{"formula": "1T-FeCl2", "sg": "P-3m1", "case": "sheet, 2 layers", "xc": "PW91", "DOS within ~0.2 eV of EF [states/eV per atom]": 0.761, "spin polarization near EF [%]": -100, "maximum site-projected spin moment [μB]": 3.530}
{"formula": "Cu2TlSe2", "sg": "I4/mmm", "case": "(100) surface, 5.7 Å film", "xc": "r²SCAN", "DOS within ~0.2 eV of EF [states/eV per atom]": 0.532}
{"formula": "orthorhombic W2Mo", "sg": "Cmme, #67", "case": "(110) slab, thickness t = 3.8 Å", "xc": "GGA-PBE", "DOS within ~0.2 eV of EF [states/eV per atom]": 1.050}
{"formula": "RhAl3", "sg": "P4/mmm", "case": "(110) surface, 4.0 Å film", "xc": "r²SCAN", "DOS within ~0.2 eV of EF [states/eV per atom]": 0.533}
{"formula": "hexagonal AgCuAl2", "sg": "P-6m2, #187", "case": "(11-20) slab, thickness t = 4.3 Å", "xc": "r2SCAN+SOC", "remark": "doubtful", "DOS within ~0.2 eV of EF [states/eV per atom]": 0.458}
{"formula": "Ni3Sn-type MoRh3", "xc": "GGA-PBE", "DOS within ~0.2 eV of EF [states/eV per atom]": 0.846}
{"formula": "tetragonal BaMn2Sb2", "sg": "I4/mmm, #139", "case": "(101) slab, thickness t = 8.4 Å", "xc": "GGA-PBEsol", "remark": "not the ground state; doubtful", "DOS within ~0.2 eV of EF [states/eV per atom]": 0.664}
{"formula": "trigonal CrSeTe", "sg": "P3m1, #156", "xc": "GGA-PBEsol", "DOS within ~0.2 eV of EF [states/eV per atom]": 0.520, "average vF [10⁵ m/s]": 4.365, "spin polarization near EF [%]": 55.43, "maximum site-projected spin moment [μB]": 2.450}